Calculated properties

At the transition-state theory on optB88-vdW//r²SCAN+rVV10 level, bis(hexafluoroacetylacetonato)copper adsorbed on a full inhibitor layer of (dimethylamino)trimethylsilane (bound by SiMe3(NMe2) + H* → SiC3H9* + C2H7N; 2.8 per nm²), less one molecule per cell, on a-SiO2 with an OH site density of 4.1 sites/nm² (1.45 nm² supercell, gas pressure 10 Pa) (remark: not checked against measurements; one patch of a glass that a learned potential made; the slab has a lower form; with estimated vibrations) shows a log₁₀ of the equilibrium fractional surface coverage of the undissociated molecule at 250 °C, reactions excluded of -3.0.
At the r²SCAN+rVV10 level, tetraisopropoxohafnium adsorbed on a full inhibitor layer of butanethiol (bound by BuSH → C4H9S* + ½ H2; 6.1 per nm²) on clean (110) surface of tungsten (1.48 nm² supercell) shows a closest O···H contact, O of the molecule to H of an inhibitor of 2.43 Å, a Δz of the precursor's Hf from the undisturbed layer's top heavy atom, positive above it of 3.7 Å and a Bader net charge of the adsorbate of 0.00 e.
At the r²SCAN+rVV10 level, the reaction Ru(tmm)(CO)3 → Ru(tmm)(CO)2* + CO* (Ru(tmm)(CO)3 = tricarbonyl(trimethylenemethane)ruthenium) at a full inhibitor layer of isopropanol (bound by iPrOH → C3H7O* + ½ H2; 3.4 per nm²), less one molecule per cell, on clean (111) surface of copper (1.48 nm² supercell) (remark: not checked against measurements; the inhibitors move aside, over an unknown barrier) shows a reaction energy to the adsorbed products, relative to the separated reactants of -0.91 eV.
At the transition-state theory on r²SCAN+rVV10 level, the reaction MoF6 → MoF6* (in which the surface's Si-Ge bond parts) on Si0.5Ge0.5(100), with OH on each dimer's Si and H on its Ge, on alternate sides of the row (1.22 nm² cell, gas at 10 Pa) (remark: this method missed its lab check on sticking probabilities; a spin crossing wasn't calculated; its electronic state is in doubt; one random arrangement of the alloy; other bonds change too; the path was followed in a higher electronic state; with estimated vibrations) shows a log10(k_rev/s⁻¹) at 250 °C of -4.6.
According to r²SCAN+rVV10, the reaction Hf(NMe2)4 → C8H23HfN4* + H* (by C-H scission; Hf(NMe2)4 = tetrakis(dimethylamido)hafnium) at a full inhibitor layer of pentanenitrile (bound by BuCN → C5H8N* + ½ H2; 2.5 per nm²), less one molecule per cell, on clean (0001) surface of ruthenium (1.57 nm² supercell) (remark: an unconfirmed saddle) has a QTAIM charge of the reacting Ru atom at the transition state of 0.09 e, a QTAIM charge of the reacting C atom at the transition state of 0.21 e and a QTAIM charge of the reacting H atom at the transition state of -0.06 e.
According to rev-vdW-DF2//r²SCAN+rVV10, the reaction RuCpEt(CO)2 → Ru(C5H5)(CO)2* + Et* (RuCpEt(CO)2 = dicarbonyl(cyclopentadienyl)(ethyl)ruthenium) at a full inhibitor layer of acetic acid (bound by AcOH → C2H3O2* + ½ H2; 5.6 per nm²) on bare TiN(100) (1.78 nm² cell) (remark: not checked against measurements; an unconfirmed saddle) has an energy of the transition state with respect to the separated reactants of 2.14 eV, a barrier height measured from the adsorbed state of 2.50 eV and an E_TS(inhibited) − E_TS(uninhibited), each at its best site of 2.19 eV.
According to optB88-vdW//r²SCAN+rVV10, (cyclopentadienyl)tris(dimethylamido)zirconium adsorbed on a full inhibitor layer of aniline (bound by aniline + OH* → C6H6N* + H2O; 4.2 per nm²) on a-HfO2 with an OH site density of 6.7 sites/nm² (1.19 nm² supercell) (remark: not checked against measurements; one patch of a glass that a learned potential made) has a ΔE_ads for the molecularly adsorbed state (negative = stable) of -0.95 eV.
At the rev-vdW-DF2//r²SCAN+rVV10 level, the reaction Si-H* + Ru(PhEt)(Et-chd) → Si-Ru(Et-chd)(PhEt·H)* (Ru(PhEt)(Et-chd) = (1-ethyl-1,4-cyclohexadiene)(ethylbenzene)ruthenium) on SiC (4H polytype, (0001) surface, one H bound to each top Si) (0.98 nm² supercell) (remark: r2SCAN+rVV10 missed its lab check on barriers; a higher saddle may lie on the way; a lower path may exist; on the hexagonally stacked one of this polytype's two terraces) shows an energy of the transition state with respect to the separated reactants of 1.85 eV.
At the transition-state theory on r²SCAN+rVV10 level, the reaction O-H* + HfCl4 → O-HfCl3* + HCl at a full inhibitor layer of ethanol (bound by EtOH + OH* → C2H5O* + H2O; 3.4 per nm²), less one molecule per cell, on amorphous MoO3 with 4.1 × 10¹⁴ OH/cm² (model of Mo native oxide) (1.46 nm² supercell, gas pressure 10 Pa) (remark: not checked against measurements; from a constrained structure, not a true saddle; one patch of a glass that a learned potential made; the products lie above the transition state; with estimated vibrations) shows a log₁₀ of the Arrhenius prefactor for the surface reaction starting from the adsorbed state, in s⁻¹, at 250 °C of 13.1 and a log10 of the first-order rate constant for reaction of the adsorbed species, in s⁻¹, at 250 °C of 3.9.
According to transition-state theory on optB88-vdW//r²SCAN+rVV10, the reaction N-H* + MoCl5 → N-MoCl4* + HCl at a full inhibitor layer of phenol (bound by phenol → C6H5O* + H*; 1.7 per nm²), less one molecule per cell, on amorphous Si3N4 surface with 4.3 NH2 nm⁻² and 4.3 NH nm⁻² (1.16 nm² supercell, gas pressure 10 Pa) (remark: not checked against measurements; its edge-sharing tetrahedra may be unusually reactive; its electronic state is in doubt; one patch of a glass that a learned potential made; the slab has a lower form; with estimated vibrations) has a log10 of the net rate per site in s⁻¹ at 250 °C, for this reaction in the absence of competing ones of 4.1, a log10 of the net rate per site in s⁻¹ at 400 °C, for this reaction in the absence of competing ones of 4.0 and a log10 of the net rate per site in s⁻¹ at 550 °C, for this reaction in the absence of competing ones of 3.6.
According to transition-state theory on ωB97M-V//r²SCAN+rVV10, MoO2Cl2 adsorbed on 2×1 reconstruction of Si(100) with one NH2 and one H coadsorbed on each dimer and NH2 at the same end of every dimer in a row (1.18 nm² supercell) (remark: not checked against measurements) has an activation energy of non-dissociative desorption at 250 °C (Arrhenius) of 1.16 eV, a log10(k_des/s⁻¹) for molecular desorption at 150 °C of 5.1, a log10(k_des/s⁻¹) for molecular desorption at 250 °C of 7.7, a log10(k_des/s⁻¹) for molecular desorption at 350 °C of 9.5 and a log10(k_des/s⁻¹) for molecular desorption at 450 °C of 10.8.
At the transition-state theory on optB88-vdW//r²SCAN+rVV10 level, MoCl5 adsorbed on a full inhibitor layer of (dimethylamino)dimethyl(3,3,3-trifluoropropyl)silane (bound by SiMe2(C2H4CF3)(NMe2) + H* → SiC5H10F3* + C2H7N; 1.8 per nm²) on a-Al2O3 with an OH site density of 7.2 sites/nm² (1.11 nm² supercell, gas pressure 10 Pa) (remark: not checked against measurements; one patch of a glass that a learned potential made; the slab has a lower form; with estimated vibrations) shows a log₁₀ of the equilibrium fractional surface coverage of the undissociated molecule at 400 °C, reactions excluded of -9.1.
At the transition-state theory on HSE06-D3(BJ)//r²SCAN+rVV10 level, the reaction [C2H3O2]* + MoCl5 → Cl* + [C2H3O2]MoCl4* at a full inhibitor layer of acetic acid (bound by AcOH + OH* → C2H3O2* + H2O; 3.9 per nm²), less one molecule per cell, on a-Ta2O5 with an OH site density of 4.7 sites/nm² (1.27 nm² supercell, gas pressure 10 Pa) (remark: not checked against measurements; a higher saddle may lie on the way; an unconfirmed saddle; in the adsorbed product the ligand only bridges to the surface; one patch of a glass that a learned potential made; other bonds change too; the product can fall back, so it assumes a further step that takes 1 s; the slab has a lower form; with estimated vibrations) shows a log10 of the net rate per site in s⁻¹ at 400 °C, for this reaction in the absence of competing ones of -2.7 and a log10 of the net rate per site in s⁻¹ at 550 °C, for this reaction in the absence of competing ones of -4.2.
According to transition-state theory on r²SCAN+rVV10, the reaction RuO3(OH)* + H2 → (RuO3(OH)·H2)* (with its H-H bond parted) on disordered RuO2 layer on Ru(0001), with 3.8 OH per nm² (a model of ruthenium's native oxide), carrying the product of O-H* + RuO4 → O-RuO3(OH)* (1.57 nm² supercell, gas pressure 10 Pa) (remark: not checked against measurements; one patch of a glass that a learned potential made; the reference surface relaxed to a lower form; the surface rearranged as it relaxed) has an Arrhenius activation energy referenced to the adsorbed state at 250 °C of 0.93 eV, a log₁₀ of the Arrhenius prefactor for the surface reaction starting from the adsorbed state, in s⁻¹, at 250 °C of 12.5, a log10 of the first-order rate constant for reaction of the adsorbed species, in s⁻¹, at 250 °C of 3.6, a log10(k_rev/s⁻¹) at 250 °C of -13.2 and a base-10 logarithm of the reactive sticking coefficient, 250 °C of -11.0.
According to transition-state theory on r²SCAN+rVV10, the reaction MoO2Cl2 → MoO2Cl* + Cl* at a full inhibitor layer of (dimethylamino)trimethylsilane (bound by SiMe3(NMe2) → SiC5H14N* + ½ H2; 1.9 per nm²), less one molecule per cell, on bare Ir(111) (1.59 nm² cell, gas at 10 Pa) (remark: not checked against measurements; the product can fall back, so it assumes a further step that takes 1 s; with estimated vibrations) has a log10 of the net rate per site in s⁻¹ at 250 °C, for this reaction in the absence of competing ones of 2.0, a log10 of the net rate per site in s⁻¹ at 400 °C, for this reaction in the absence of competing ones of 1.6 and a log10 of the net rate per site in s⁻¹ at 550 °C, for this reaction in the absence of competing ones of 1.4.
At the rev-vdW-DF2//r²SCAN+rVV10 level, the reaction Hf(NMe2)4 → Hf(NMe2)3* + NMe2* (Hf(NMe2)4 = tetrakis(dimethylamido)hafnium) on bare β-Mo2N(001) (1.44 nm² supercell) (remark: r2SCAN+rVV10 missed its lab check on barriers; its electronic state is in doubt; r2SCAN+rVV10's magnetism here may be an artefact; the saddle may be that of another motion; the slab has a lower form) shows a barrier height measured from the adsorbed state of 0.69 eV and an energy of the transition state with respect to the separated reactants of -2.82 eV.
According to RPBE//r²SCAN+rVV10, the reaction Ru(EtCp)2 → Ru(EtCp)* + EtCp* (Ru(EtCp)2 = bis(ethylcyclopentadienyl)ruthenium) on clean (110) surface of NiAl (0.92 nm² supercell) (remark: r2SCAN+rVV10 missed its lab check on barriers; a lower path may exist; crowded by its periodic images) has a barrier height measured from the adsorbed state of 2.31 eV and an energy of the transition state with respect to the separated reactants of 2.69 eV.
At the rev-vdW-DF2//r²SCAN+rVV10 level, the reaction MoCl5 → MoCl4* + Cl* at a full inhibitor layer of butanethiol (bound by BuSH → C4H9S* + ½ H2; 5.4 per nm²), less one molecule per cell, on clean (111) surface of platinum (1.67 nm² supercell) (remark: not checked against measurements; from a constrained structure, not a true saddle; the inhibitors move aside, over an unknown barrier) shows an energy of the transition state with respect to the separated reactants of -0.54 eV, a barrier height measured from the adsorbed state of 0.71 eV and an E_TS(inhibited) − E_TS(uninhibited), each at its best site of 1.82 eV.